formula & symmetry & case & method & remark & result \\
\hline
Br$_{4}$CsLi$_{2}$Tl & I$\bar{4}$2m & - & DFT (PBEsol) & - & shear modulus (Hill average) 6.40 GPa; Young's modulus (Hill average) 16.85 GPa; Poisson's ratio (Hill average) 0.317; longitudinal speed of sound in a polycrystal 2.360 km/s; transverse speed of sound in a polycrystal 1.222 km/s \\
ordered Mg$_{0.75}$Zn$_{0.25}$S$_{0.75}$Te$_{0.25}$ & Pm & - & mBJ & - & calculated smallest direct gap 3.235 eV \\
C$_{6}$Mo$_{2}$Si$_{3}$Ta & P3m1 & - & HSE06 hybrid DFT & doubtful: it includes the strain energy of another functional's geometry & energy of formation 0.20 eV per atom \\
AgC$_{2}$N$_{3}$ (silver dicyanamide) & Cmcm & uniaxial [001] strain of -1% & LAK & - & mean electron mass 0.46 electron masses \\